First-principles data

## SnCuO2, sheet
revPBE+D3(BJ)+U results
remark: doubtful
electron work function: 5.10 eV